Computed values

Lu2Pd2Pb (P4/mbm) / r2SCAN meta-GGA / modulus of elasticity in shear 30.9 GPa / Young's modulus of elasticity 83.8 GPa / Poisson's ratio 0.36 / mass density 12 g/cm³ / bulk modulus 96.4 GPa / A^U 0.27
NaMgMnBr5 (C2/c) / r2SCAN+U+rVV10 / principal EFG component Vzz at the Na site 0.89 ×10²¹ V/m² / η of the EFG at Na 0.73 / magnitude of the Na quadrupole coupling constant 2.23 MHz / max. NQR freq. (Na) 1.21 MHz / principal EFG component Vzz at the Mg site -0.62 ×10²¹ V/m² / η of the EFG at Mg 0.95